First-principles data

copper(I) nitrate in No. 167, phosphorus incorporated on the nitrogen sublattice, 1 in 8
functional: MACE-MPA-0 (machine-learned potential)
substitution energy E_sub: -4.9 eV

Mo₂O₉Zn₃ in No. 11, indium incorporated on the molybdenum sublattice (site 2 of 2), 1 in 4
functional: LDA
total magnetization of the cell: 2.917 μ_B
maximum local spin moment: 0.434 μ_B